Calculated properties

Task: estimate the GGA-PBEsol result for GeSi2 (Cm, monoclinic) (uniaxial strain ε = +0.8% along [010]) (remark: doubtful: the gap is so narrow that the bands may be inverted).
Answer: directional harmonic mean hole mass ⟨1/mh*⟩⁻¹ 0.241 m_e

Task: estimate the DFT-LDA result for Co3Fe4Ni (Im-3m, cubic) (uniaxial strain ε = -4.5% along [001]).
Answer: electronic density of states near the Fermi level (within about 0.2 eV) 1.169 states/eV per atom, spin polarization near EF -73.84 % and maximum spin magnetic moment on a single atom 2.627 Bohr magnetons